Simulation summary

## monoclinic HfO2(001) film on an amorphous SiO2 substrate, Hf atom (bonded to 5 O at 1.93 to 2.28 Å; 2.0 Å from the defect's centre; 1.2 Å into the monoclinic HfO2 from the interface) at an O vacancy (charge 0; 2.5 Å into the monoclinic HfO2 from the interface) in a stack
HSE results
remark: one small model of the interface
ground-state IAO charge of Hf: 1.29 e